r²SCAN on r²SCAN+rVV10 geometries run on bare GaN(10-10) surface, surface Ga atom (bonded to 3 N, and to O of the adsorbate; level with the adsorbate-free surface's top heavy atom; Ga-N 1.90 to 1.93 Å, Ga-adsorbate O 1.87 Å) beside reacted acetylacetone (enol) (split into C5H7O2 (on Ga) and H (on N)), adsorption density 1.01 nm⁻² (remark: other products may be lower) finished: Bader charge of Ga (ground state) = 1.72 e, Bader charge of Ga (with the core hole, counting its charge) = 2.06 e
r²SCAN + T-matrix and Boltzmann transport run on wurtzite AlN, manganese in an interstitial position, q = +1, defect density 1×10²⁰ cm⁻³, without phonon-carrier scattering, orientational average (remark: this method missed its lab check on dopants that give free carriers; the defect's scattering is probably a little low) finished: lattice thermal conductivity at 300 K (free paths limited by boundaries to 20 nm) = 29.1 W/(m K), lattice thermal conductivity at 300 K (free paths limited by boundaries to 100 nm) = 63.3 W/(m K), lattice thermal conductivity at 300 K (free paths limited by boundaries to 1000 nm) = 115 W/(m K)
r²SCAN+rVV10 run on t-HfO2 (110) slab in vacuum (P42/nmc, 2 cation layers), indexing cell: 3.6 × 3.6 × 5.2 Å, adsorbates: none, symmetry: constrained (remark: not checked against measurements; keeps its phase only while its symmetry is held) finished: surface energy (mean of both faces) = 3.19 J/m², energy relative to the bulk monoclinic (P21/c) phase = 2714.2 meV per cation, energy above the lowest structure found for this film = 1285 meV per cation, magnitude of the difference between its faces' vacuum levels = 0.00 eV
RPBE//rev-vdW-DF2 run on TiSi [Pnma, No. 62], (010) surface plane, axes: 6.5 × 3.6 × 5.0 Å (remark: not checked against measurements) finished: surface energy = 1.74 J/m²